r2SCAN shifted to the HSE06 gap run on Be2 Cu1 Ga1 S4 (space group I-42m) finished: absorption threshold for vertical transitions at α = 1 μm⁻¹ = 3.65 eV, calculated onset–gap separation (E_onset − E_gap) = 0.24 eV, absorption threshold for vertical transitions at α = 10 μm⁻¹ = 4.01 eV, absorption coefficient at 589 nm from direct transitions = 0.00 per μm, ideal solar cell efficiency η (thickness L = 0.5 μm, direct absorption) = 0.7 %
r2SCAN+U shifted to the HSE06 gap run on Ni2 O4 Pd1 (space group Cmmm) finished: absorption threshold for vertical transitions at α = 1 μm⁻¹ = 3.59 eV, calculated onset–gap separation (E_onset − E_gap) = 0.59 eV, absorption threshold for vertical transitions at α = 10 μm⁻¹ = 3.73 eV, absorption coefficient at 589 nm from direct transitions = 0.00 per μm, ideal solar cell efficiency η (thickness L = 0.5 μm, direct absorption) = 0.8 %
r2SCAN+rVV10 shifted to the HSE06 gap run on C9H14ClNO6 (space group C2/c) finished: absorption threshold for vertical transitions at α = 1 μm⁻¹ = 4.42 eV, calculated onset–gap separation (E_onset − E_gap) = 0.02 eV, absorption threshold for vertical transitions at α = 10 μm⁻¹ = 4.48 eV, absorption coefficient at 589 nm from direct transitions = 0.00 per μm, ideal solar cell efficiency η (thickness L = 0.5 μm, direct absorption) = 0.0 %
r2SCAN+rVV10 shifted to the HSE06 gap run on C13H10N2O4 (space group P-1) finished: absorption threshold for vertical transitions at α = 1 μm⁻¹ = 3.31 eV, calculated onset–gap separation (E_onset − E_gap) = 0.12 eV, absorption threshold for vertical transitions at α = 10 μm⁻¹ = 3.64 eV, absorption coefficient at 589 nm from direct transitions = 0.00 per μm, ideal solar cell efficiency η (thickness L = 0.5 μm, direct absorption) = 2.1 %
r2SCAN shifted to the HSE06 gap run on Dy1 Ho3 Li4 S8 (space group R-3m) (remark: 4f levels left out) finished: absorption threshold for vertical transitions at α = 1 μm⁻¹ = 3.87 eV, calculated onset–gap separation (E_onset − E_gap) = 1.01 eV, absorption threshold for vertical transitions at α = 10 μm⁻¹ = 3.93 eV, absorption coefficient at 589 nm from direct transitions = 0.00 per μm, ideal solar cell efficiency η (thickness L = 0.5 μm, direct absorption) = 0.1 %
r2SCAN+U shifted to the HSE06 gap run on MnFeF4 (space group P21/c) finished: absorption threshold for vertical transitions at α = 1 μm⁻¹ = 5.21 eV, calculated onset–gap separation (E_onset − E_gap) = 1.64 eV, absorption threshold for vertical transitions at α = 10 μm⁻¹ = 6.46 eV, absorption coefficient at 589 nm from direct transitions = 0.00 per μm, ideal solar cell efficiency η (thickness L = 0.5 μm, direct absorption) = 0.0 %
r2SCAN shifted to the HSE06 gap run on NaAg(CN)2 (space group C2/c) finished: absorption threshold for vertical transitions at α = 1 μm⁻¹ = 3.90 eV, calculated onset–gap separation (E_onset − E_gap) = 0.20 eV, absorption threshold for vertical transitions at α = 10 μm⁻¹ = 3.96 eV, absorption coefficient at 589 nm from direct transitions = 0.00 per μm, ideal solar cell efficiency η (thickness L = 0.5 μm, direct absorption) = 0.1 %
r2SCAN+rVV10 shifted to the HSE06 gap run on C20H42S2 (space group P-1) finished: absorption threshold for vertical transitions at α = 1 μm⁻¹ = 5.90 eV, calculated onset–gap separation (E_onset − E_gap) = 0.25 eV, absorption threshold for vertical transitions at α = 10 μm⁻¹ = 7.41 eV, absorption coefficient at 589 nm from direct transitions = 0.00 per μm, ideal solar cell efficiency η (thickness L = 0.5 μm, direct absorption) = 0.0 %
r2SCAN+rVV10 shifted to the HSE06 gap run on C28H20N2O4 (space group P-1) finished: absorption threshold for vertical transitions at α = 1 μm⁻¹ = 3.24 eV, calculated onset–gap separation (E_onset − E_gap) = 0.13 eV, absorption threshold for vertical transitions at α = 10 μm⁻¹ = 3.24 eV, absorption coefficient at 589 nm from direct transitions = 0.00 per μm, ideal solar cell efficiency η (thickness L = 0.5 μm, direct absorption) = 2.2 %
r2SCAN shifted to the HSE06 gap run on Y2HfO5 (space group Pnma) finished: absorption threshold for vertical transitions at α = 1 μm⁻¹ = 5.50 eV, calculated onset–gap separation (E_onset − E_gap) = 0.21 eV, absorption threshold for vertical transitions at α = 10 μm⁻¹ = 6.08 eV, absorption coefficient at 589 nm from direct transitions = 0.00 per μm, ideal solar cell efficiency η (thickness L = 0.5 μm, direct absorption) = 0.0 %
r2SCAN+U shifted to the HSE06 gap run on olivine-type LiNiAsO4 finished: absorption threshold for vertical transitions at α = 1 μm⁻¹ = 5.40 eV, calculated onset–gap separation (E_onset − E_gap) = 0.45 eV, absorption threshold for vertical transitions at α = 10 μm⁻¹ = 5.59 eV, absorption coefficient at 589 nm from direct transitions = 0.00 per μm, ideal solar cell efficiency η (thickness L = 0.5 μm, direct absorption) = 0.0 %
r2SCAN+rVV10 shifted to the HSE06 gap run on C3H4KN3O4 (space group C2/m) finished: absorption threshold for vertical transitions at α = 1 μm⁻¹ = 6.05 eV, calculated onset–gap separation (E_onset − E_gap) = 0.08 eV, absorption threshold for vertical transitions at α = 10 μm⁻¹ = 6.12 eV, absorption coefficient at 589 nm from direct transitions = 0.00 per μm, ideal solar cell efficiency η (thickness L = 0.5 μm, direct absorption) = 0.0 %
r2SCAN shifted to the HSE06 gap run on Am1 Ca2 O6 Sb1 (space group Pc) finished: absorption threshold for vertical transitions at α = 1 μm⁻¹ = 3.34 eV, calculated onset–gap separation (E_onset − E_gap) = 0.06 eV, absorption threshold for vertical transitions at α = 10 μm⁻¹ = 3.40 eV, absorption coefficient at 589 nm from direct transitions = 0.00 per μm, ideal solar cell efficiency η (thickness L = 0.5 μm, direct absorption) = 1.6 %
r2SCAN+U shifted to the HSE06 gap run on Co2 K6 O5 (space group P4_2/mnm) finished: absorption threshold for vertical transitions at α = 1 μm⁻¹ = 3.31 eV, calculated onset–gap separation (E_onset − E_gap) = 0.48 eV, absorption threshold for vertical transitions at α = 10 μm⁻¹ = 4.17 eV, absorption coefficient at 589 nm from direct transitions = 0.00 per μm, ideal solar cell efficiency η (thickness L = 0.5 μm, direct absorption) = 2.3 %
r2SCAN+rVV10 shifted to the HSE06 gap run on P1 S4 Y1 (space group P-1) finished: absorption threshold for vertical transitions at α = 1 μm⁻¹ = 3.49 eV, calculated onset–gap separation (E_onset − E_gap) = 0.44 eV, absorption threshold for vertical transitions at α = 10 μm⁻¹ = 4.08 eV, absorption coefficient at 589 nm from direct transitions = 0.00 per μm, ideal solar cell efficiency η (thickness L = 0.5 μm, direct absorption) = 1.9 %
r2SCAN shifted to the HSE06 gap run on Ca1 Cr1 O4 (space group Cmcm) finished: absorption threshold for vertical transitions at α = 1 μm⁻¹ = 4.18 eV, calculated onset–gap separation (E_onset − E_gap) = 0.01 eV, absorption threshold for vertical transitions at α = 10 μm⁻¹ = 4.33 eV, absorption coefficient at 589 nm from direct transitions = 0.00 per μm, ideal solar cell efficiency η (thickness L = 0.5 μm, direct absorption) = 0.0 %
r2SCAN+rVV10 shifted to the HSE06 gap run on C4H8F2O6Pb2S2 (space group C2/c) finished: absorption threshold for vertical transitions at α = 1 μm⁻¹ = 5.92 eV, calculated onset–gap separation (E_onset − E_gap) = 0.01 eV, absorption threshold for vertical transitions at α = 10 μm⁻¹ = 5.95 eV, absorption coefficient at 589 nm from direct transitions = 0.00 per μm, ideal solar cell efficiency η (thickness L = 0.5 μm, direct absorption) = 0.0 %
r2SCAN+rVV10 shifted to the HSE06 gap run on C16H16N2S2 (space group P-1) finished: absorption threshold for vertical transitions at α = 1 μm⁻¹ = 3.72 eV, calculated onset–gap separation (E_onset − E_gap) = 0.04 eV, absorption threshold for vertical transitions at α = 10 μm⁻¹ = 4.00 eV, absorption coefficient at 589 nm from direct transitions = 0.00 per μm, ideal solar cell efficiency η (thickness L = 0.5 μm, direct absorption) = 0.5 %
r2SCAN shifted to the HSE06 gap run on Na3Li3ZnF8 (space group R-3m) finished: absorption threshold for vertical transitions at α = 1 μm⁻¹ = 9.10 eV, calculated onset–gap separation (E_onset − E_gap) = 1.19 eV, absorption threshold for vertical transitions at α = 10 μm⁻¹ = 9.42 eV, absorption coefficient at 589 nm from direct transitions = 0.00 per μm, ideal solar cell efficiency η (thickness L = 0.5 μm, direct absorption) = 0.0 %
r2SCAN+rVV10 shifted to the HSE06 gap run on C12H11CdN9O3 (space group C2) finished: absorption threshold for vertical transitions at α = 1 μm⁻¹ = 4.33 eV, calculated onset–gap separation (E_onset − E_gap) = 0.48 eV, absorption threshold for vertical transitions at α = 10 μm⁻¹ = 4.41 eV, absorption coefficient at 589 nm from direct transitions = 0.00 per μm, ideal solar cell efficiency η (thickness L = 0.5 μm, direct absorption) = 0.0 %
r2SCAN shifted to the HSE06 gap run on La2 Mg1 O12 Ra2 Ti3 (space group R-3m) finished: absorption threshold for vertical transitions at α = 1 μm⁻¹ = 3.97 eV, calculated onset–gap separation (E_onset − E_gap) = 0.05 eV, absorption threshold for vertical transitions at α = 10 μm⁻¹ = 4.27 eV, absorption coefficient at 589 nm from direct transitions = 0.00 per μm, ideal solar cell efficiency η (thickness L = 0.5 μm, direct absorption) = 0.0 %
r2SCAN+rVV10 shifted to the HSE06 gap run on ordered K0.5Na0.5InBr4 (space group I-4m2) finished: absorption threshold for vertical transitions at α = 1 μm⁻¹ = 4.04 eV, calculated onset–gap separation (E_onset − E_gap) = 0.03 eV, absorption threshold for vertical transitions at α = 10 μm⁻¹ = 4.61 eV, absorption coefficient at 589 nm from direct transitions = 0.00 per μm, ideal solar cell efficiency η (thickness L = 0.5 μm, direct absorption) = 0.0 %
r2SCAN shifted to the HSE06 gap run on Bi1 La3 O6 (space group R-3) finished: absorption threshold for vertical transitions at α = 1 μm⁻¹ = 4.03 eV, calculated onset–gap separation (E_onset − E_gap) = 0.16 eV, absorption threshold for vertical transitions at α = 10 μm⁻¹ = 4.45 eV, absorption coefficient at 589 nm from direct transitions = 0.00 per μm, ideal solar cell efficiency η (thickness L = 0.5 μm, direct absorption) = 0.0 %
r2SCAN shifted to the HSE06 gap run on F6 Pd1 Rb2 (space group P6_3mc) finished: absorption threshold for vertical transitions at α = 1 μm⁻¹ = 4.70 eV, calculated onset–gap separation (E_onset − E_gap) = 0.02 eV, absorption threshold for vertical transitions at α = 10 μm⁻¹ = 6.35 eV, absorption coefficient at 589 nm from direct transitions = 0.00 per μm, ideal solar cell efficiency η (thickness L = 0.5 μm, direct absorption) = 0.0 %
r2SCAN shifted to the HSE06 gap run on Pb2MgWO6 (space group Pnma) finished: absorption threshold for vertical transitions at α = 1 μm⁻¹ = 3.94 eV, calculated onset–gap separation (E_onset − E_gap) = 0.48 eV, absorption threshold for vertical transitions at α = 10 μm⁻¹ = 4.34 eV, absorption coefficient at 589 nm from direct transitions = 0.00 per μm, ideal solar cell efficiency η (thickness L = 0.5 μm, direct absorption) = 0.2 %
r2SCAN+rVV10 shifted to the HSE06 gap run on CsAgBr2 (space group P4/nmm) finished: absorption threshold for vertical transitions at α = 1 μm⁻¹ = 3.92 eV, calculated onset–gap separation (E_onset − E_gap) = 0.78 eV, absorption threshold for vertical transitions at α = 10 μm⁻¹ = 4.60 eV, absorption coefficient at 589 nm from direct transitions = 0.00 per μm, ideal solar cell efficiency η (thickness L = 0.5 μm, direct absorption) = 0.3 %
r2SCAN+rVV10 shifted to the HSE06 gap run on C20H14ClN (space group P-1) finished: absorption threshold for vertical transitions at α = 1 μm⁻¹ = 3.83 eV, calculated onset–gap separation (E_onset − E_gap) = 0.09 eV, absorption threshold for vertical transitions at α = 10 μm⁻¹ = 3.83 eV, absorption coefficient at 589 nm from direct transitions = 0.00 per μm, ideal solar cell efficiency η (thickness L = 0.5 μm, direct absorption) = 0.2 %
r2SCAN+rVV10 shifted to the HSE06 gap run on C26H30N2NiO4P2S4 (space group P-1) finished: absorption threshold for vertical transitions at α = 1 μm⁻¹ = 3.66 eV, calculated onset–gap separation (E_onset − E_gap) = 0.21 eV, absorption threshold for vertical transitions at α = 10 μm⁻¹ = 4.45 eV, absorption coefficient at 589 nm from direct transitions = 0.00 per μm, ideal solar cell efficiency η (thickness L = 0.5 μm, direct absorption) = 0.5 %
r2SCAN shifted to the HSE06 gap run on B1 Be2 F2 K1 O3 (space group R32) finished: absorption threshold for vertical transitions at α = 1 μm⁻¹ = 8.76 eV, calculated onset–gap separation (E_onset − E_gap) = 0.63 eV, absorption threshold for vertical transitions at α = 10 μm⁻¹ = 9.95 eV, absorption coefficient at 589 nm from direct transitions = 0.00 per μm, ideal solar cell efficiency η (thickness L = 0.5 μm, direct absorption) = 0.0 %
r2SCAN shifted to the HSE06 gap run on Ba4TiSn3Si12O36 (space group P312) finished: absorption threshold for vertical transitions at α = 1 μm⁻¹ = 5.32 eV, calculated onset–gap separation (E_onset − E_gap) = 0.02 eV, absorption threshold for vertical transitions at α = 10 μm⁻¹ = 5.55 eV, absorption coefficient at 589 nm from direct transitions = 0.00 per μm, ideal solar cell efficiency η (thickness L = 0.5 μm, direct absorption) = 0.0 %
r2SCAN+rVV10 shifted to the HSE06 gap run on Cs6IBr5 (space group C2/m) finished: absorption threshold for vertical transitions at α = 1 μm⁻¹ = 5.26 eV, calculated onset–gap separation (E_onset − E_gap) = 0.06 eV, absorption threshold for vertical transitions at α = 10 μm⁻¹ = 5.84 eV, absorption coefficient at 589 nm from direct transitions = 0.00 per μm, ideal solar cell efficiency η (thickness L = 0.5 μm, direct absorption) = 0.0 %
r2SCAN shifted to the HSE06 gap run on F8 Li2 Sr1 Th1 (space group I-4) finished: absorption threshold for vertical transitions at α = 1 μm⁻¹ = 9.75 eV, calculated onset–gap separation (E_onset − E_gap) = 0.01 eV, absorption threshold for vertical transitions at α = 10 μm⁻¹ = 9.86 eV, absorption coefficient at 589 nm from direct transitions = 0.00 per μm, ideal solar cell efficiency η (thickness L = 0.5 μm, direct absorption) = 0.0 %